Formula; Space group; System; Method; Remark; Result
Ti2CrN3; C2/m; +3% shear strain between [010] and [001]; PBEsol; -; "density of states within about 0.4 eV of the Fermi level 0.461 states/eV per atom; spin polarisation near the Fermi level -7.43 %; largest spin moment on one atom 1.495 μB; energy relative to the unstrained cell 4.637 meV/atom; shear stress 5.469 GPa"
In3 P1 Sb2; I4/mmm; uniaxial strain ∥ [100]: +1.6%; PBE; -; "density of states within about 0.2 eV of the Fermi level 0.614 states/eV per atom; energy relative to the unstrained cell 0.847 meV/atom; uniaxial stress, positive in tension 0.617 GPa"
In2GaAlP4; Cm; -; r²SCAN; -; theoretical smallest direct gap 1.675 eV
sudovikovite (platinum diselenide); -; -; r2SCAN+rVV10; without LO-TO splitting; highest zone-center phonon frequency 227 cm-1
InAl2N3; Cc; -2.25% biaxial strain in the (001) plane, other dimensions held; SevenNet-l3i5 (machine-learned potential); -; "energy relative to the unstrained cell 16.39 meV/atom; mean in-plane stress, positive in tension -10.03 GPa"
Si7 Sn1; Amm2; ε_biax = +2% in the (001) plane; r²SCAN; -; "energy relative to the unstrained cell 8.502 meV/atom; mean in-plane stress, positive in tension 3.049 GPa"
Pt3PdSi2; Amm2; -; PBEsol; -; "lattice constant a 7.167 Å; lattice constant b 11.15 Å; lattice constant c 6.431 Å; density 14.49 g/cm³; mean distance to the nearest neighbour 2.431 Å; shortest distance from Pd to its first shell of neighbours 2.530 Å"
C2 Si1 Ta1; P63mc; -; MACE-MPA-0 (machine-learned potential); without LO-TO splitting; highest zone-center phonon frequency 611 cm-1